Calculated properties

Compound, Space group, Method, Result
AlAgTeS, "Cc, No. 9", r2SCAN+rVV10, electron effective mass m* 0.19 m_e
ThP2, "Pnma, No. 62", r2SCAN meta-GGA, ⟨q_Bader⟩(Th) 2.03 e; ⟨q_Bader⟩(P) -1.02 e
Pt7ZrCa2P3, "I-4m2, No. 119", r2SCAN meta-GGA, cell volume per atom 17.3 Å³/atom
GaRu5Sc6, "Immm, No. 71", r2SCAN meta-GGA, Ga 4p electron count per atom (filled states) 2.6; band center ε_4p − E_F of occupied Ga states -2.36 eV
SnU2K2Te6, "C2/m, No. 12", r2SCAN+rVV10, energy offset ΔE to the next same-spin valence band 0.00 eV
Y5AgS8, I-4, r2SCAN meta-GGA, mean atoms-in-molecules (AIM) basin volume for Ag 18.3 Å³; mean atoms-in-molecules (AIM) basin volume for Y 14.2 Å³; mean atoms-in-molecules (AIM) basin volume for S 25.2 Å³
Ba5Si4, "C2/m, No. 12", r2SCAN meta-GGA, ε_2^inter(0.5 eV) 19; ε_2^inter(0.75 eV) 16; ε_2^inter(1 eV) 12; ε_2^inter(1.25 eV) 15; ε_2^inter(1.5 eV) 14; ε_2^inter(2 eV) 13
MoIr5, P-62m, r2SCAN meta-GGA, elastic stiffness C11 641 GPa; elastic stiffness C12 223 GPa; elastic stiffness C13 219 GPa; elastic stiffness C33 700 GPa; elastic stiffness C44 133 GPa